formula	symmetry	system	theory	result	observed
RbAc2CuTeSe3	R3m	-	r2SCAN	enthalpy of formation -1.70 eV per atom	-
ThTc2Ge2	I4/mmm	-	r2SCAN	density 10.17 g/cm^3; energy above the convex hull of competing phases 76 meV per atom; cohesive energy 5.72 eV per atom; electronic density of states at the Fermi level N(EF) 0.82 per eV per atom	-
Ir2BeSi	Fm-3m	-	r2SCAN	enthalpy of formation -0.69 eV per atom	-
Li4CaAs2	P63/mmc	temperature: 600, doping: 20	scattering in proportion to the density of states in r2SCAN with spin-orbit coupling	Seebeck coefficient at 600 K and an electron concentration of 10²⁰ cm⁻³ with a scattering rate proportional to the density of states -220 μV/K; p-type Seebeck coefficient S (10²⁰ cm⁻³, 600 K, DOS-proportional scattering) 85 μV/K	-
TiS	P63/mmc	-	r2SCAN+rVV10	ηQ(Ti) 0.00; ⁴⁹Ti quadrupole coupling constant 7.35 MHz	-
PbSn2S3	I4/mmm	-	HSE06 with spin-orbit coupling	SOC-included electronic gap at the HSE06 level 0.19 eV; E_inv (HSE06, negative for inverted bands) -0.30 eV	-
GaAlGeO5	Cc	-	r2SCAN, averaged at 300 K	average hole effective mass 2.33 m₀	-
Ti2W4Tc	I4/mmm	-	PBEsol	V/N 15.3 Å^3/atom	-
CsCl-type TlBr	-	-	r2SCAN+rVV10	DOS effective mass of electrons mde 0.44 m₀; smallest principal value of the conduction-band effective mass tensor 0.22 m₀; effective electron mass mn* in the direction of largest mass 0.22 m₀; vertical energy gap from the conduction band edge to the next band up 4.01 eV; DOS effective mass md* for holes 0.84 m₀; lowest hole effective mass in any crystal direction 0.42 m₀	electron mass 0.525 m_e (CsCl structure, polaron mass, R point), hole mass 0.7 m_e (cubic, polaron)
Y2Rh9Zn8	R-3m	-	r2SCAN	total magnetic moment per atom 0.00 μ_B/atom	-
CuGaTe2	C222	-	r2SCAN+rVV10	enthalpy of formation -0.32 eV per atom	CuGaTe2 (I-42d): formation enthalpy -168.2 kJ/mol, or -0.4358 eV/atom
Mn3PtH	P-4m2	-	r2SCAN	density 10.01 g/cm^3; energy above the convex hull of competing phases 5 meV per atom; cohesive energy 3.91 eV per atom; electronic density of states at the Fermi level N(EF) 0.48 per eV per atom	-